{"formula": "Na2ZnSnSe4", "sg": "Fmm2", "xc": "r2SCAN+rVV10", "remark": "doubtful: it includes the strain energy of another functional's geometry", "configurational energy relative to the ordered I-42m structure containing 100% unlike pairs [meV per atom]": 21.90}